Calculated properties

Cs1 H1 Sb1 (space group C2/m) | SCAN | hole effective mass (harmonic mean over directions) 0.475 mₑ
Co4 Ir2 Ni1 Rh1 (space group P4/mmm) | PBEsol | electronic density of states near the Fermi level (within about 0.2 eV) 1.602 states/eV per atom | spin polarisation near the Fermi level -8.84 % | maximum site-projected spin moment 0.955 μ_B | m_L (most magnetic element) 0.069 μ_B | polycrystalline shear modulus in the Voigt-Reuss-Hill approximation 152.9 GPa | E_Hill 379.3 GPa
Fe3Pd (space group Pmmn) | PBEsol | electronic density of states near the Fermi level (within about 0.2 eV) 1.055 states/eV per atom | spin polarisation near the Fermi level -64.52 % | maximum site-projected spin moment 2.669 μ_B
O3 Sn1 Ti1 (space group I4/m) | HSE06 | computed direct band gap 2.237 eV
Al9In3N2 (space group P-3m1) | PBEsol | electronic density of states near the Fermi level (within about 0.4 eV) 0.350 states/eV per atom
Ag1 Fe8 (space group I4/mmm), spin-polarized, FM | r2SCAN | magnetic moment per atom 2.45 μ_B/atom
Au1 In5 Sc1 (space group P4/mmm), -2% uniaxial deformation along [001] | PET-OMAD-S (machine-learned potential) | energy relative to the unstrained structure 0.773 meV atom⁻¹ | uniaxial tensile stress (negative in compression) -0.547 GPa
Sb3 Sn1 (space group R-3m) | SevenNet-0 (machine-learned potential) | formation energy from the elements 0.00 eV per atom